DFT results

Compound & Symmetry & Case & Method & Remark & Substitution energy [eV] \\
\hline
AgPt$_{6}$W & P4/mmm, #123 & magnesium at the silver position, 1 of 4 replaced & MACE-MPA-0 (machine-learned potential) & - & -2.18 \\
ZnCaGe & P6$_{3}$/mmc, #194 & aluminum at the zinc position, 1 of 8 replaced & HSE06 & - & 0.49 \\
Ba2GaAl & R3m & Cd substituting for Ga, 1 in 7 & HSE06 & - & 0.74 \\
L12 MnPt3 & Pm-3m & Ga substituting for Pt, 1 in 24 & r2SCAN & - & -1.01 \\
SnGe6 & P-1 & Si substituting for Sn, 1 in 4 & SG4 & doubtful: it includes the strain energy of another functional's geometry & -0.07 \\
γ-TiAl & P4/mmm & Ag substituting for Al, 1 in 16 & HSE06 & - & 1.20 \\
Bi$_{3}$Y$_{4}$ & I$\bar{4}$3d, #220 & cadmium at the bismuth position, 1 of 12 replaced & r2SCAN & - & 1.48 \\
Be2GeSiP4 & I-4 & Sn substituting for P, 1 in 16 & HSE06 & doubtful: it includes the strain energy of another functional's geometry & 2.66 \\
In$_{3}$Sr$_{9}$O$_{2}$ & P$\bar{3}$, #147 & gallium at the indium position (site 1 of 2), 1 of 9 replaced & WC & doubtful: it includes the strain energy of another functional's geometry & 0.42 \\
Ta2GaC MAX phase & P63/mmc & Ge substituting for C, 1 in 8 & PET-OMAD-S (machine-learned potential) & - & 4.35 \\
GaHf$_{2}$C & R3m, #160 & tin at the gallium position, 1 of 7 replaced & optB88-vdW & doubtful: it includes the strain energy of another functional's geometry & 0.09 \\
Z phase (CrNbN) & - & copper at the chromium position, 1 of 8 replaced & MACE-MPA-0 (machine-learned potential) & - & 1.12 \\
Au$_{2}$BaP$_{4}$ & Fddd, #70 & antimony at the phosphorus position, 1 of 16 replaced & r2SCAN+rVV10 & - & 0.58 \\
FeSi-type RuSi & P213 & Pd substituting for Si, 1 in 16 & r2SCAN & - & 3.04 \\
BTO & C222$_{1}$, #20 & magnesium at the barium position (site 1 of 2), 1 of 6 replaced & PBEsol & - & 2.35 \\
Al$_{4}$Mo & P1, #1 & silicon at the aluminum position (site 2 of 7), 1 of 24 replaced & r2SCAN & - & 0.09 \\
Sn$_{2}$TaS$_{4}$Se$_{2}$ & P$\bar{3}$m1, #164 & lead at the tin position, 1 of 8 replaced & PET-OMAD-S (machine-learned potential) & doubtful: it includes the strain energy of another functional's geometry & 1.30 \\
ordered In$_{0.5}$Ga$_{0.5}$P$_{0.75}$As$_{0.25}$ & Amm2, #38 & titanium at the indium position, 1 of 8 replaced & rVV10 & doubtful: it includes the strain energy of another functional's geometry & -0.14 \\
Zn$_{2}$AgCa$_{2}$P$_{3}$ & P6$_{3}$/mmc, #194 & sulfur at the phosphorus position (4-fold site), 1 of 18 replaced & r2SCAN & - & -0.18 \\
dititanium nitride & P$\bar{3}$m1, #164 & carbon at the nitrogen position, 1 of 9 replaced & HSE06 & - & 1.94 \\
GaPtSc & P$\bar{6}$m2, #187 & magnesium at the scandium position, 1 of 12 replaced & PBEsol & doubtful & 1.19 \\
D019 Co$_{3}$W & P6$_{3}$/mmc, #194 & tin at the cobalt position, 1 of 18 replaced & optPBE-vdW & doubtful: it includes the strain energy of another functional's geometry & 1.94 \\
ordered GaTe$_{0.5}$Se$_{0.5}$ & P6$_{3}$mc, #186 & bismuth at the tellurium position, 1-in-8 doping, with +0.8% equibiaxial strain parallel to (0001) & LDA & doubtful: it includes the strain energy of another functional's geometry & 1.30 \\
Al$_{2}$Cu$_{3}$Ti & P6$_{3}$/mmc, #194 & silicon at the aluminum position, 1 of 12 replaced & SevenNet-0 (machine-learned potential) & - & -0.03 \\
scandium(III) telluride & P$\bar{1}$, #2 & antimony at the tellurium position (4-fold site), 1 of 18 replaced & MACE-MPA-0 (machine-learned potential) & - & 1.53 \\
orthorhombic Ba2SiO4 & Pnma & Sb substituting for Si, 1 in 4 & r2SCAN & - & 7.04 \\
Ga7Te10 & R32 & Mo substituting for Te (site 2 of 5), 1 in 20 & HSE06 & - & 3.86 \\
Sr5Al5Sn & P-6m2 & Hg substituting for Al (3-fold site), 1 in 20 & OFR2 & doubtful: it includes the strain energy of another functional's geometry & -0.32 \\
ordered In$_{0.375}$Ga$_{0.625}$P$_{0.25}$As$_{0.75}$ & Cm, #8 & selenium at the arsenic position (site 2 of 6), 1 of 18 replaced & HSE06 & doubtful & 0.57 \\
Al$_{3}$Ti$_{2}$Hf$_{2}$ & Cmmm, #65 & scandium at the hafnium position, 1 of 8 replaced & r2SCAN & - & 0.31 \\
ordered In$_{0.75}$Ga$_{0.25}$P & R3m, #160 & antimony at the phosphorus position (site 4 of 8), 1 of 24 replaced & r2SCAN & - & 0.80 \\
SnAu$_{4}$Sr & F$\bar{4}$3m, #216 & lanthanum at the strontium position, 1 of 4 replaced & r2SCAN+D3(BJ) & doubtful: it includes the strain energy of another functional's geometry & -0.58 \\